Simulation summary

PBEsol on r2SCAN geometries predicts that one impact of a neutral 5 eV Cl atom on MoS₂ (monolayer) (incident along the normal, on a line that passes 1.44 Å from S at the top and 1.89 Å from S at the top, slab at 0 K, at the moment of the greatest force on the projectile) (remark: not checked against measurements; one trajectory, not a mean) has a potential energy (relative to the slab at rest and the projectile far away) of 2.89 eV.
scalar-relativistic ωB97M-V predicts that an isolated pair of neutral Ti and Sb atoms (lowest electronic state found, relative to the separate atoms) (remark: not checked against measurements) has an interaction energy (1.2 Å apart) of 75.75 eV, an interaction energy (1.3 Å apart) of 50.23 eV, an interaction energy (1.4 Å apart) of 33.56 eV, an interaction energy (1.5 Å apart) of 22.46 eV, an interaction energy (1.6 Å apart) of 14.61 eV and an interaction energy (1.8 Å apart) of 5.573 eV.
ωB97M-V//ωB97X-D3(BJ) predicts that the gas-phase dissociative electron attachment e⁻ + Sn(SH)3 → Sn(SH)2⁻ + SH (remark: not checked against measurements) has a thermochemical threshold energy at 0 K of 0.09 eV.
PW6B95-D3(BJ)//ωB97X-D3(BJ) predicts that the gas-phase silylation Ga(C2H5)3 + Si2H6 → Ga(C2H5)2(SiH3) + SiH3CH2CH3 (remark: not checked against measurements) has a reaction enthalpy at 298 K of -28.6 kJ/mol.
HSE06-D3//r2SCAN+rVV10 gives ClF3 adsorbed on hydroxylated monoclinic HfO2(-111), with 2.3 terminal OH and 2.3 bridging OH per nm² (coverage 0.76 per nm², intact) (remark: not checked against measurements; partly dissociated, with a bond stretched by over 18%; at best metastable, as a reacted form is lower in r2SCAN+rVV10) an adsorption energy (negative if bound) of -1.71 eV.
harmonic transition-state theory on r2SCAN+rVV10//rev-vdW-DF2 gives the dissociation step Zn(C₂H₅)(a) → Zn(a) + C₂H₅(a) on ruthenium (0001) (remark: the same calculation in rev-vdW-DF2 missed its lab check on barriers) a log10 of the forward rate constant in s⁻¹ (200 °C) of 9.7, a log10 of the forward rate constant in s⁻¹ (300 °C) of 10.1, a log10 of the forward rate constant in s⁻¹ (400 °C) of 10.3 and a log10 of the backward rate constant in s⁻¹ (300 °C, per site at unit coverages) of 6.9.
harmonic transition-state theory on RPBE//rev-vdW-DF2 predicts that Ti(CH₃)Cl₃* + H* → TiCl₃* + CH₄* on the Si-terminated C49-TiSi₂(021) surface (lattice parameters a < c < b) (remark: the surface itself rearranges; DFT didn't follow the whole path) has a log10 of the backward rate constant in s⁻¹ (300 °C, per site at unit coverages) of -4.0.
scalar-relativistic MP2 predicts that an isolated pair of neutral V and In atoms (lowest electronic state found, head-on collision, by centre-of-mass energy) (remark: not checked against measurements) has a distance of closest approach (at 3000 eV) of 0.4226 Å.
r2SCAN predicts that a free-standing 2.99 nm thick (100) film of Nb (space group Im-3m) (18 atomic layers, 300 K, current along [011]) (remark: not checked against measurements) has a ballistic conductance per width of 51.6 G₀/nm, a ballistic conductance per cross-sectional area of 1.34 ×10¹⁵ S/m², a ratio to the bulk's ballistic conductance per area of 0.725 and a ratio to the bulk's conductivity (at the same constant relaxation time) of 0.631.
RPBE + transition-state theory with r2SCAN vibrations predicts that the Al adatom on Al/Ni-terminated D513 Ni2Al3(01-11) (most stable bulk-truncated termination) (remark: the same calculation in r2SCAN missed its lab check on pure metals' adatoms; this ideal face wouldn't be stable in equilibrium) has a log10 of the defect's own diffusion coefficient in cm²/s at 300 °C (across [100]) of -6.7, a log10 of the surface mass-transport diffusivity δD in cm³/s at 100 °C (across [100], stoichiometric crystal) of -21.0, a log10 of the surface mass-transport diffusivity δD in cm³/s at 300 °C (across [100], stoichiometric crystal) of -17.0 and a log10 of the surface mass-transport diffusivity δD in cm³/s at 400 °C (across [100], stoichiometric crystal) of -15.8.
rev-vdW-DF2 predicts that the reaction Al(Me-amd)(CH3)* → Al(CH3)* + Me-amd* on Al/Ni-terminated NiAl(110) (Me-amd: N,N'-dimethylacetamidinate) (remark: this method missed its lab check; DFT didn't follow the whole path) has an activation barrier from the adsorbed reactant of 0.55 eV.
HSE06 on r2SCAN geometries gives an O atom (bonded to 1 In and 2 Zn; 3.97 Å from the defect) at an O vacancy holding one H (charge +1; as H on metal; the missing O was bonded to 3 In and 1 Zn; nearest metals Zn at 2.2 Å, In at 2.2 Å, In at 2.3 Å, In at 2.3 Å and Zn at 3.4 Å) in amorphous In-Zn mixed oxide with a molar In-to-Zn ratio of 2:1 (remark: such values missed their lab check; a learned potential made the glass) a quadrupole coupling C_Q of ¹⁷O of 4.16 MHz.
one-shot HSE06 on r2SCAN+rVV10 orbitals and geometries gives a freestanding (001)-oriented ZrO₂ thin film 2 cation layers thick, cut from the ferroelectric orthorhombic Pca2_1 phase (polar c axis, in-plane lattice parameters relaxed, as-cut surface areas, clean surfaces, faces labeled by the as-cut polarization) (remark: not checked against measurements; the film left that phase as it relaxed, and what it became depends on the search; the k-mesh can miss a band edge) an ionisation energy (polarization's positive face) of 9.37 eV, an ionisation energy (polarization's negative face) of 9.37 eV, an electron affinity (polarization's positive face) of 3.03 eV, an electron affinity (polarization's negative face) of 3.03 eV and a theoretical band gap (counting any surface states) of 6.3 eV.
r2SCAN+rVV10 gives Ti(NMe2)4 adsorbed on 4H-SiC(0001), with one H on each top Si atom (non-dissociative adsorption, θ = 1.02 nm⁻²) a net Bader charge on the adsorbate of -0.01 e and a vacuum level shift on adsorption of -0.06 eV.
r2SCAN predicts that the Li_Zn–Hf_In pair in InGaZnO₄ (space group P2/m) (q = 0 defect on the In lattice site with d(In–O) = 2.17–2.23 Å (×6), Ga/Zn row-ordered model) has a Bader charge of Ga (one atom 4.5 Å from the defect's centre) of 1.93 e, a Bader charge of Zn (one atom 4.5 Å from the defect's centre) of 1.34 e and a Bader charge of O (one atom 5.9 Å from the defect's centre) of -1.31 e.
r2SCAN+rVV10 predicts that GaEt3 adsorbed on hydroxylated α-Al2O3(0001), with 15.3 bridging OH per nm² (non-dissociative adsorption, θ = 0.73 nm⁻²) has a net Bader charge on the adsorbate of -0.06 e and a vacuum level shift on adsorption of 0.53 eV.